Calculated properties

formula & space group & case & experiment & method & remark & result \\
\hline
Cs2PuO2F4 & C2/m & - & - & r²SCAN & - & magnetization M 0.22 μB per atom \\
Cd3HgS4 & Pmm2 & - & - & AM05 & doubtful: it includes the strain energy of another functional's geometry & formation enthalpy -0.47 eV/atom \\
stannite Cu2ZnSiS4 & I-42m & - & - & r²SCAN & - & formation enthalpy -0.69 eV/atom \\
plumbous iodide & - & 2D slab & - & r²SCAN & - & a-axis lattice constant 4.626 angstrom; mean nearest-neighbour distance 3.256 angstrom; z$_{max}$ − z$_{min}$ of the atomic positions 3.726 angstrom; smallest first-neighbour distance of lead 3.256 angstrom; longest Pb bond length in the first coordination shell 3.256 angstrom \\
cubic CaFeH$_6$Sr & F$\bar{4}$3m, no. 216 & - & - & MACE-MPA-0 (machine-learned potential) & - & shear modulus (VRH average) 32.13 GPa; Young's modulus E in the Hill approximation 80.91 GPa; stiffness matrix element C11 109.1 GPa; stiffness matrix element C12 29.42 GPa; stiffness matrix element C44 27.82 GPa; Poisson's ratio from the Hill-averaged bulk and shear moduli 0.259 \\
cubic trimanganese silicide & Fm$\bar{3}$m, no. 225 & - & ordered moment 1.72 μB (D0_3, for Mn, 4.2 K, C site) & r²SCAN & - & density of states N(E) averaged over approximately E$_F$ ± 0.2 eV 0.573 states/eV per atom; average Fermi velocity 2.631 10⁵ m/s; spin polarisation near the Fermi level 59.70 %; maximum site-projected spin moment 2.856 Bohr magnetons \\
tetragonal CuInNi$_2$ & I$\bar{4}$m2, no. 119 & - & - & optB86b-vdW+SOC & - & calculated VBM–CBM gap 0.00 eV \\
tetragonal O$_4$Sn$_2$Ti & P4$_2$/mbc, no. 135 & under uniaxial strain of -3% in the [110] direction & - & mBEEF & - & directionally averaged hole effective mass (harmonic mean) 0.872 m_e \\
tetragonal Ir$_3$Nb$_2$Zn & P4/mmm, no. 123 & - & - & WC & - & density of states N(E) averaged over approximately E$_F$ ± 0.2 eV 0.724 states/eV per atom \\
orthorhombic caesium cyanide & Pmmn, no. 59 & - & - & r2SCAN+SOC & doubtful & directionally averaged hole effective mass (harmonic mean) 2.372 m_e \\
Sn2PtS3Se3 & P3m1 & +0.5% uniaxial strain along [1-100] & - & TPSSh & - & calculated VBM–CBM gap 0.87 eV \\
orthorhombic MoO$_8$V$_2$ & Cmm2, no. 35 & - & - & PBEsol+U & - & conduction-band effective mass 0.95 m_e \\
Sn2TiSe6 & P-31m & - & - & SCAN+rVV10 & - & atomic volume 25.3 A^3/atom \\
orthorhombic Au$_2$Cs$_4$PSb & Amm2, no. 38 & - & - & r²SCAN & - & polycrystalline transverse sound velocity 0.939 km/s; Debye characteristic temperature from elastic data 92.83 K \\
trigonal CrCsH$_6$MgRb & P3m1, no. 156 & AFM, alternating (10$\bar{1}$1) planes & - & r²SCAN & - & magnetization M 0.00 μB per atom \\
cubic CoFe$_3$N$_4$ & P$\bar{4}$3m, no. 215 & - & - & r²SCAN & doubtful: two programs disagree under PBEsol & formation enthalpy -0.03 eV/atom \\
Z-phase CrNTa & - & - & - & PBEsol & - & bulk elastic modulus 325 GPa \\
GdSbO4 & I41/a & - & - & PBEsol & doubtful: the cell is unstable against strain in DFT & stiffness matrix element C11 241.6 GPa; stiffness matrix element C12 131.0 GPa; stiffness matrix element C13 75.93 GPa; stiffness matrix element C33 201.4 GPa; stiffness matrix element C44 29.94 GPa \\
PbCdSe2 & Pmc21 & - & - & PBEsol & - & directionally averaged hole effective mass (harmonic mean) 0.553 m_e; optical transition energy (median) 3.800 eV \\
tetragonal Ag$_3$AuY$_2$ & P4mm, no. 99 & - & - & SevenNet-0 (machine-learned potential) & - & bulk elastic modulus 75 GPa \\
Ni2CuSn & P4/mmm & on the lattice of Pd2CuSn & - & r²SCAN & - & stiffness matrix element C13 43.58 GPa; stiffness matrix element C33 101.8 GPa; stiffness matrix element C44 35.98 GPa; maximum site-projected spin moment 0.000 Bohr magnetons; Poisson's ratio from the Hill-averaged bulk and shear moduli 0.270; aggregate compressional wave velocity V$_P$ 3.646 km/s \\
trigonal GaLa$_3$O$_9$Y$_2$ & P3m1, no. 156 & - & - & MACE-MPA-0+D3(BJ) (machine-learned potential) & without LO-TO splitting & highest optical phonon frequency at Γ 541 cm-1 \\
tetragonal Ru$_3$V$_5$ & P4/mmm, no. 123 & ε$_{biax}$ = +0.75% in the (001) plane & - & PET-OMat-S (machine-learned potential) & - & E$_{strained}$ − E$_{unstrained}$ 1.849 meV per atom; average in-plane normal stress (+ tensile, − compressive) 2.958 GPa \\
tetragonal Al$_4$Co$_5$Cu & P4/mmm, no. 123 & - & - & r²SCAN & - & density of states N(E) averaged over approximately E$_F$ ± 0.2 eV 0.519 states/eV per atom \\
monoclinic As$_3$SbSi$_2$Zn$_2$ & C2, no. 5 & - & - & PBEsol & - & a-axis lattice constant 12.48 angstrom; unit-cell edge length b 5.695 angstrom; unit-cell edge length c 5.721 angstrom; ρ 4.872 g cm⁻³; mean nearest-neighbour distance 2.414 angstrom; cell angle beta (conventional cell) 116.6 ° \\
monoclinic C$_6$H$_6$IP & P2$_1$/m, no. 11 & under uniaxial strain of -0.8% in the [010] direction & - & HSE06+D3 & - & longest P bond length in the first coordination shell 1.722 angstrom \\
OsIn2 & Fddd & - & - & PET-OMAD-S (machine-learned potential) & - & bulk elastic modulus 149 GPa \\
tetragonal Al$_4$HfPd$_5$ & P4/mmm, no. 123 & - & - & HSE03 & - & calculated VBM–CBM gap 0.00 eV \\
tetragonal Fe$_7$Pd & I4/mmm, no. 139 & - & - & r²SCAN & - & calculated VBM–CBM gap 0.00 eV \\
CaRhN & P42/mmc & - & - & HSE06 & - & calculated VBM–CBM gap 0.00 eV \\
In6PSb5 & Pmmm & - & - & r²SCAN & - & ρ 7.091 g cm⁻³; mean nearest-neighbour distance 3.142 angstrom; a-axis lattice constant 3.594 angstrom; unit-cell edge length b 7.847 angstrom; unit-cell edge length c 11.03 angstrom; mean distance between the phosphorus site and the 10 closest atoms 3.075 angstrom \\
tetragonal Al$_5$Rh$_4$Ti & P4/mmm, no. 123 & ε$_{biax}$ = -1.5% in the (001) plane & - & SCAN & - & density of states N(E) averaged over approximately E$_F$ ± 0.2 eV 0.298 states/eV per atom \\